DFT results

tetragonal ScHf4N4 (I4/m) by r2SCAN => ρ 11.66 g/cm^3, decomposition energy (negative if stable) 77 meV atom⁻¹, atomization energy per atom 7.16 eV/atom, total DOS at the Fermi energy 0.32 per eV per atom
Rb2GeBr6 (Fm-3m) by r2SCAN+rVV10 => ρ 4.29 g/cm^3, decomposition energy (negative if stable) -4 meV atom⁻¹, atomization energy per atom 2.88 eV/atom
trigonal Hf5N4 (P-3m1) by r2SCAN => ρ 13.61 g/cm^3, decomposition energy (negative if stable) 21 meV atom⁻¹, atomization energy per atom 7.39 eV/atom, total DOS at the Fermi energy 0.31 per eV per atom
orthorhombic Li2Si (Pnma) by r2SCAN => ρ 1.63 g/cm^3, decomposition energy (negative if stable) 44 meV atom⁻¹, atomization energy per atom 2.83 eV/atom, total DOS at the Fermi energy 0.18 per eV per atom [observed: Li2Si (C2/m): density 1.364 g/cm³]
monoclinic AgBi2Cu3O7 (P2/m) by HSE06 => ρ 7.92 g/cm^3, decomposition energy (negative if stable) 152 meV atom⁻¹
rhombohedral InAs (R3m) by r2SCAN+rVV10 => ρ 5.60 g/cm^3, decomposition energy (negative if stable) 5 meV atom⁻¹, atomization energy per atom 3.21 eV/atom [observed: InAs (F-43m): cohesive energy 130 kcal/mol, or 2.82 eV per atom; InAs (zinc blende, F-43m): density 5.58 g/cm³]
trigonal ordered Au2Ga0.4Al6.6N7 (P3m1) by PBEsol => ρ 6.35 g/cm^3, decomposition energy (negative if stable) 27 meV atom⁻¹, total DOS at the Fermi energy 0.04 per eV per atom
rock-salt LuSe (Fm-3m) by r2SCAN => ρ 9.57 g/cm^3, decomposition energy (negative if stable) 48 meV atom⁻¹, atomization energy per atom 5.19 eV/atom, total DOS at the Fermi energy 0.46 per eV per atom
K2(NO3)(N3) (Amm2) by r2SCAN+rVV10 => ρ 2.11 g/cm^3, decomposition energy (negative if stable) 140 meV atom⁻¹, atomization energy per atom 3.94 eV/atom
tetragonal ReRuAl (P4mm) by PBEsol => ρ 12.73 g/cm^3, total DOS at the Fermi energy 0.65 per eV per atom
orthorhombic TiWO2 (Pmn21) by r2SCAN => ρ 9.04 g/cm^3, atomization energy per atom 6.84 eV/atom, total DOS at the Fermi energy 0.368 per eV per atom
rhombohedral LiPd2 (R-3m) by rev-vdW-DF2 => ρ 8.57 g/cm^3, decomposition energy (negative if stable) 85 meV atom⁻¹, total DOS at the Fermi energy 0.60 per eV per atom
LaSe2 (P4/nmm) by vdW-DF-cx => ρ 6.57 g/cm^3, decomposition energy (negative if stable) 16 meV atom⁻¹, total DOS at the Fermi energy 0.17 per eV per atom
orthorhombic Ca2HgAsP (Cmc21) by r2SCAN => ρ 5.29 g/cm^3, decomposition energy (negative if stable) 27 meV atom⁻¹, atomization energy per atom 3.18 eV/atom
trigonal Re2SiO6 (P-31m) by PBEsol => ρ 9.98 g/cm^3, decomposition energy (negative if stable) 44 meV atom⁻¹
Sc2Si2Se (P-6m2) by r2SCAN => ρ 4.01 g/cm^3, decomposition energy (negative if stable) 107 meV atom⁻¹, atomization energy per atom 5.00 eV/atom, total DOS at the Fermi energy 0.30 per eV per atom
orthorhombic ZnAlNOF6 (Pnma) by r2SCAN => ρ 3.23 g/cm^3, decomposition energy (negative if stable) -9 meV atom⁻¹, atomization energy per atom 4.27 eV/atom
rhombohedral CaY3C6 (R3c) by r2SCAN => ρ 4.38 g/cm^3, decomposition energy (negative if stable) 103 meV atom⁻¹, atomization energy per atom 6.33 eV/atom, total DOS at the Fermi energy 0.39 per eV per atom
CaCo5O10 (P1) by r2SCAN+U => ρ 5.01 g/cm^3, decomposition energy (negative if stable) 63 meV atom⁻¹
Co3RhSn3Ge3Te6 (R3) by r2SCAN => ρ 7.37 g/cm^3, decomposition energy (negative if stable) 27 meV atom⁻¹, atomization energy per atom 3.65 eV/atom
trigonal TiVC2 (P-3m1) by r2SCAN => ρ 5.37 g/cm^3, decomposition energy (negative if stable) 39 meV atom⁻¹, atomization energy per atom 6.90 eV/atom, total DOS at the Fermi energy 0.36 per eV per atom
beta-B2O3 (Cmc21) by r2SCAN => ρ 3.10 g/cm^3, decomposition energy (negative if stable) 11 meV atom⁻¹, atomization energy per atom 6.71 eV/atom [observed: density 3.11 g/cm³ (B2O3-II); B2O3 (phase not stated): cohesive energy 3145.7 kJ/mol, or 6.5206 eV per atom (298 K, standard enthalpy of atomisation)]
La2Sc2O5 (Imma) by r2SCAN => ρ 5.68 g/cm^3, decomposition energy (negative if stable) 88 meV atom⁻¹, atomization energy per atom 6.81 eV/atom, total DOS at the Fermi energy 0.04 per eV per atom
hexagonal Cr2NbN3 (P63/mmc) by r2SCAN => ρ 6.95 g/cm^3, decomposition energy (negative if stable) 7 meV atom⁻¹, atomization energy per atom 5.64 eV/atom, total DOS at the Fermi energy 0.03 per eV per atom